Within r2SCAN, an O atom (of a hydroxyl; neighbours Ga at 1.83 Å (which has 4 O), Zn at 1.97 Å (4 O); H at 1.003 Å; 1.0 Å from the defect) at interstitial H (charge -1; as a hydroxyl; nearest metals Zn at 2.4 Å, Ga at 2.5 Å, Ga at 2.5 Å, In at 2.7 Å and Zn at 3.2 Å) in InGaZnO₄ in the amorphous phase (remark: such values missed their lab check; a learned potential made the glass; metals trap two of the electrons, and in HSE06 such forms are almost never as stable as charge +1; includes a lasting rearrangement of the glass) is found to have a ¹⁷O quadrupolar coupling constant C_Q of 5.34 MHz and an asymmetry parameter of the nuclear quadrupole interaction of 0.78.